Computed values

| Formula | Space group | Theory | Mo 4d PDOS per atom integrated over occupied states | Band center ε_4d − E_F of occupied Mo states [eV] | Cr 3d PDOS per atom integrated over occupied states | Band center ε_3d − E_F of occupied Cr states [eV] | Ir 5d PDOS per atom integrated over occupied states | Band center ε_5d − E_F of occupied Ir states [eV] |
|---|---|---|---|---|---|---|---|---|
| MoCrIr6 | P-6m2, no. 187 | r2SCAN | 5.2 | -3.74 | 5.0 | -2.50 | 7.8 | -3.96 |